Computed values

Compound; System; Functional; Remark; Vertical emission energy if radiative (electron capture at charge +4) [eV]; Vertical photoionization energy (hole release from charge +4) [eV]
wurtzite ZnO; Re on the Zn site (ReZn), total spin moment of 1 μB in the +4 charge state and 2 μB in the +3 charge state; DD-r2SCAN; "an unsure charge correction; such values missed their lab check"; 1.93; 1.42